- Ag2CuSn (Pmm2), +4.5% shear strain between [001] and [100]: rev-vdW-DF2 density of states within about 0.2 eV of the Fermi level 0.258 states/eV per atom
- orthorhombic Mg3Cu5 (C222, No. 21): PBE (remark: doubtful: it includes the strain energy of another functional's geometry) formation energy 0.0 eV/atom
- YHf2Nb (Pmm2): PET-OMAD-S (machine-learned potential) formation energy 0.2 eV/atom
- GeSiO4 (P21): PBE (remark: doubtful) hole mass (harmonic mean over directions) 2.857 m_e